HSE06 predicts that AgAl2Se4 in P-42m, #111 (remark: without LO-TO splitting) has an ω_max(Γ) of 386 cm⁻¹.